CdHgS2 (space group Pmc2_1) / optB88-vdW (remark: doubtful: it includes the strain energy of another functional's geometry) / energy relative to the Pna21 order -0.007 meV/atom